First-principles data

r²SCAN with HSE06 band edges predicts that a missing antimony atom in RhSbSe (P2₁3) has an unpaired-electron count n_unp at a net charge of +1 of 0.00 and an unpaired-electron count n_unp at a net charge of 0 of 1.

r²SCAN gives a (100)-oriented surface of C15 HfZn₂ (Fd3̄m) (Hf-terminated, with 2 Zn beneath) an electron work function of 3.3 eV.

r²SCAN gives Bi on Ge's site next to S on Ge's site in diamond-cubic Ge (Fd-3m) a trap level E_t − E_v (1+/1-) of 0.48 eV.

HSE gives F on Se's site in PtTeSe4 (C2/m) (site 4i at 0.13 0 0.35) (remark: further charges may be stable) a trap level E_t − E_v (1+/1-) of 0.17 eV and a trap depth E_c − E_t (1+/1-) of 0.26 eV.

r²SCAN gives a neutral Se vacancy in CuSe2 (Pa-3) (Se-rich) a formation energy without structural relaxation of 1.31 eV and a total magnetic moment change ΔM of 0.0 Bohr magnetons.

r²SCAN+rVV10 gives a (010)-oriented surface of β-K2SO4-type Rb₂ZnBr₄ (Br-terminated, with Rb₂ZnBr₂ beneath, from the bulk band edges) an EA of 2.6 eV.

HSE gives a hafnium–oxygen divacancy (V_Hf–V_O) in monoclinic HfO₂ (P2₁/c) (remark: v_Hf–v_O(-4) may not be converged; v_Hf–v_O(-5) may not be converged; at or just beyond a band edge in HSE06) a trap level E_t − E_v (4-/5-) of 5.90 eV and a trap depth E_c − E_t (4-/5-) of -0.21 eV.

HSE gives the (010) surface of InAlN2 (Pna21) (ending in N over InAl, from the bulk band edges) an IP of 6.4 eV.

HSE gives the (310) surface of Sr2LaCu2GaO7 (Ima2) (ending in Cu over Sr, from the bulk band edges) an IP of 5.1 eV.

r²SCAN+rVV10 predicts that a (110)-oriented surface of CuHg₂AlTe₄ (Pmn2₁) (CuTe-terminated, with HgTe beneath) has a surface energy per unit area of 0.3 J m-2.

CCSD(T) embedded in RPA+ predicts that N migration by the interstitial mechanism in MoS2 (bulk 2H, charge -1) (remark: The program warned of gap_may_close; The region's orbitals weren't clearly set apart from the rest in both structures, so the two regions may not be alike; The program warned of embedding_orbital_count_uncertain and gap_may_close; this method missed its lab check) has a ΔE_m for migration in the (0 0 1) plane of 2.54 eV.

r²SCAN predicts that Cu₂Al₂SeS₃ (C2) has a ΔE_hull of 5 meV atom⁻¹, an E_coh per atom of 4.21 eV atom⁻¹ and a mass density of 3.87 g/cm³.